Calculated properties

- InKS2 (#119): DFT-LDA electron effective mass m* 0.22 m₀
- ZnHg2PbS4 (#160): DFT (PBEsol) electron effective mass m* 0.12 m₀
- ordered AlP0.2As0.2Sb0.6 (#44): N12 electron effective mass m* 0.28 m₀
- Li2GaScO4 (I-4): LDA+U electron effective mass m* 0.55 m₀
- CuNCO (Cmcm): r2SCAN+D3(BJ) electron effective mass m* 0.58 m₀
- ordered Cs0.5Rb2.5Au2I (#5): DFT (PBEsol) electron effective mass m* 0.44 m₀
- InCaGeH (#156): hybrid DFT (HSE06) electron effective mass m* 0.28 m₀
- MgLi2GeTe4 (#82): AM05 (remark: doubtful) electron effective mass m* 0.67 m₀